## Sc₄Ir₃Pt in R-3m, rhombohedral
r²SCAN results
L* (CIELAB colour): 76
CIE a*: 4
CIELAB b* (+ yellow, − blue): 27
C* value in CIELAB color space: 28

## MgNi₂Zn₂ in P4/mbm, tetragonal
r²SCAN results
L* (CIELAB colour): 80
CIE a*: 0.00
CIELAB b* (+ yellow, − blue): 15
C* value in CIELAB color space: 15

## NiCuZn₂ in Pmmn, orthorhombic
r²SCAN results
L* (CIELAB colour): 78
CIE a*: 5
CIELAB b* (+ yellow, − blue): 0.00
C* value in CIELAB color space: 5

## LaNi₂Ga₂ in I4/mmm, tetragonal
r²SCAN results
L* (CIELAB colour): 73
CIE a*: 5
CIELAB b* (+ yellow, − blue): -2
C* value in CIELAB color space: 5

## RhIrPt₂ in I-4m2, tetragonal
r²SCAN results
L* (CIELAB colour): 91
CIE a*: -1
CIELAB b* (+ yellow, − blue): 2
C* value in CIELAB color space: 2

## Ca₃Pd₄P₄ in Immm, orthorhombic
r²SCAN results
L* (CIELAB colour): 68
CIE a*: 4
CIELAB b* (+ yellow, − blue): 2
C* value in CIELAB color space: 5

## Er₂Pd₂Pb in P4/mbm, tetragonal
r²SCAN results
L* (CIELAB colour): 77
CIE a*: 1
CIELAB b* (+ yellow, − blue): -1
C* value in CIELAB color space: 1

## La3Rh2Zn in P4/mmm
r²SCAN results
L* (CIELAB colour): 78
CIE a*: -5
CIELAB b* (+ yellow, − blue): 1
C* value in CIELAB color space: 5

## La₂MgSb₄ in P-4m2, tetragonal
r2SCAN+rVV10 results
L* (CIELAB colour): 69
CIE a*: 1
CIELAB b* (+ yellow, − blue): -6
C* value in CIELAB color space: 6

## Ca₂Au₂Sb in Immm, orthorhombic
r2SCAN+rVV10 results
L* (CIELAB colour): 79
CIE a*: -6
CIELAB b* (+ yellow, − blue): 0.00
C* value in CIELAB color space: 6

## BaMg₂Zn in R3m, rhombohedral
r²SCAN results
L* (CIELAB colour): 77
CIE a*: -1
CIELAB b* (+ yellow, − blue): -6
C* value in CIELAB color space: 6

## Ta₅B₂As in I4/mcm, tetragonal
r²SCAN results
L* (CIELAB colour): 77
CIE a*: 1
CIELAB b* (+ yellow, − blue): 3
C* value in CIELAB color space: 3

## La₄Zn₃Sb₈ in I-42m, tetragonal
r2SCAN+rVV10 results
L* (CIELAB colour): 73
CIE a*: -4
CIELAB b* (+ yellow, − blue): -2
C* value in CIELAB color space: 4

## SrPd₂As₂ in I4/mmm, tetragonal
r²SCAN results
L* (CIELAB colour): 72
CIE a*: 1
CIELAB b* (+ yellow, − blue): 3
C* value in CIELAB color space: 3

## LaPdAgAl2 in P4/nmm
r²SCAN results
L* (CIELAB colour): 80
CIE a*: -4
CIELAB b* (+ yellow, − blue): 8
C* value in CIELAB color space: 9

## Hf₂ZrIrAu₂Al₃ in Amm2, orthorhombic
r²SCAN results
L* (CIELAB colour): 75
CIE a*: 0.00
CIELAB b* (+ yellow, − blue): 3
C* value in CIELAB color space: 3

## LaNi₂Bi₂ in P4/nmm, tetragonal
r²SCAN results
L* (CIELAB colour): 74
CIE a*: 1
CIELAB b* (+ yellow, − blue): 7
C* value in CIELAB color space: 7

## Ba₃ScTe₅ in P6₃/mcm, hexagonal
r2SCAN+rVV10 results
L* (CIELAB colour): 59
CIE a*: -2
CIELAB b* (+ yellow, − blue): -4
C* value in CIELAB color space: 4

## Hf₂IrZn in P2₁/m, monoclinic
r²SCAN results
L* (CIELAB colour): 77
CIE a*: -2
CIELAB b* (+ yellow, − blue): 8
C* value in CIELAB color space: 9

## Pd₃Pt₃Ag₂ in C2/m, monoclinic
r²SCAN results
L* (CIELAB colour): 86
CIE a*: 1
CIELAB b* (+ yellow, − blue): 4
C* value in CIELAB color space: 4

## BaHg₂ in P6/mmm, hexagonal
r²SCAN results
L* (CIELAB colour): 76
CIE a*: 5
CIELAB b* (+ yellow, − blue): 14
C* value in CIELAB color space: 15

## Ta₅Nb₆W in Immm, orthorhombic
r²SCAN results
L* (CIELAB colour): 75
CIE a*: 2
CIELAB b* (+ yellow, − blue): -2
C* value in CIELAB color space: 3

## Hf₃TaNi₂ in Fmm2, orthorhombic
r²SCAN results
L* (CIELAB colour): 82
CIE a*: 0.00
CIELAB b* (+ yellow, − blue): 6
C* value in CIELAB color space: 6

## Sc₃Hf₄TiN₈ in R-3m, rhombohedral
r²SCAN results
L* (CIELAB colour): 87
CIE a*: -5
CIELAB b* (+ yellow, − blue): 72
C* value in CIELAB color space: 72